compound & symmetry & functional & calculated band gap [eV] \\
\hline
NbW3SSe7 & P3m1 & HSE06+D3(BJ) & 0.00 \\